r²SCAN+rVV10 gives HfSnTe₃ (No. 62) a Hf 5d orbital occupancy per atom of 2.8, a Sn 5s orbital occupancy per atom of 1.9, a band center ε_5s − E_VBM of occupied Sn states of -6.04 eV, a Sn 5p orbital occupancy per atom of 2.0, a Te 5s orbital occupancy per atom of 1.8 and a band center ε_5s − E_VBM of occupied Te states of -11.14 eV.